First-principles data

## AgAs4Au2Ba4Cu (Imm2, no. 44)
PET-MAD-S 1.6 (machine-learned potential) results
bulk modulus K: 52 GPa